Simulation summary

[r2SCAN] Li3TlCl6 [No. 146]: distance to the convex hull = 11 meV/atom, cohesive energy (E_coh) = 3.04 eV atom⁻¹, density = 3.42 g cm⁻³, energy of formation including the spin-orbit interaction = -1.573 eV atom⁻¹
[r2SCAN] BaYCuSeS2 [No. 63]: distance between the nearest copper and sulfur atoms = 2.32 angstrom, distance between the nearest copper and selenium atoms = 2.50 angstrom, distance between the nearest yttrium and sulfur atoms = 2.77 angstrom, distance between the nearest barium and sulfur atoms = 3.22 angstrom
[r²SCAN+U] Li2USnCl8 [No. 2]: effective mass of electrons = 34.00 mₑ
[r²SCAN+U] CsNaNpBr6 [No. 163]: distance between the nearest neptunium and bromine atoms = 2.78 angstrom, distance between the nearest sodium and bromine atoms = 2.96 angstrom, distance between the nearest cesium and bromine atoms = 3.64 angstrom
[r2SCAN] ScTiZn2 [No. 123]: R at λ = 450 nm = 50 %, R at λ = 550 nm = 50 %, R at λ = 633 nm = 51 %, R at λ = 650 nm = 50 %
[r²SCAN+rVV10] P2S7 [No. 2]: density-of-states mass of conduction electrons = 2.3 mₑ, effective density of states at the conduction band edge at room temperature = 8.8e+19 per cm³, energy separation between the two lowest conduction bands = 0.10 eV, hole effective mass = 2.1 mₑ, effective hole mass for density of states calculations = 3.4 mₑ, effective density of states at the valence band edge at room temperature = 1.6e+20 per cm³
[r²SCAN+rVV10] Ra2AgBr6 [No. 14]: ⟨V_Bader⟩(Ag) = 18.1 Å³, ⟨V_Bader⟩(Ra) = 30.7 Å³, ⟨V_Bader⟩(Br) = 37.6 Å³
[r2SCAN] Sr2MgNi3Sn4 [P-4m2]: Re(ε) at 633 nm = -3.8, optical dielectric constant (imaginary part, 633 nm) = 10